Within PET-OMAD-S (machine-learned potential), GaAlNSb (P3m1) is found to have a formation enthalpy of -0.14 eV/atom.
WTiCrC3 (P-6m2) (P-6m2 chemical order, 14% hetero-pairs) was studied in PET-OMat-S (machine-learned potential), where its v_t (polycrystal) equals 4.580 km s⁻¹ and its elastic Debye temperature θ_D equals 706.3 K.
Within r²SCAN-L, AgYIn2I6 (R3) is found to have an electron effective mass m* of 0.81 m0.
CsRb3Gd4Te8 (R-3m) was studied in HSE06, where its formation enthalpy equals -1.59 eV/atom.
Sc3Al2N5 (I-4m2) (on the lattice of Sc3Ga2N5) was studied in HSE06, where its calculated E_g^dir equals 3.283 eV.
Ir2Bi5O12 (C2/m) (+0.75% [001]/[010] shear strain) was studied in PBEsol, where its electronic DOS in a window of about ±0.4 eV centered on the Fermi energy equals 0.313 states/eV per atom, its strain energy equals 0.107 meV atom⁻¹ and its shear stress τ equals 0.320 GPa.
Within rMS-RPBEl, GdAgIn (P-62m) is found to have a magnetic moment per atom of 2.43 μ_B/atom.
Pd3CoPtNi5 (Pm) (same cell size and shape as Fe3CoPtNi5) was studied in BEEF-vdW, where its electronic DOS in a window of about ±0.2 eV centered on the Fermi energy equals 1.261 states/eV per atom, its spin polarisation in the vicinity of the Fermi level equals -65.11 % and its maximum local spin moment equals 1.794 Bohr magnetons.